First-principles data

According to hybrid DFT (HSE06), rhombohedral scandium bismuth silver selenide Sc$_{3}$Bi$_{2}$AgSe$_{8}$ (space group R3m, no. 160) (remark: without LO-TO splitting) has a top optical phonon of 288 cm-1.
According to GW (G0W0@HSE06), tetragonal cesium lithium fluoride CsLi$_{2}$F$_{3}$ (space group I4/mmm, no. 139) has a calculated smallest direct gap of 11.79 eV.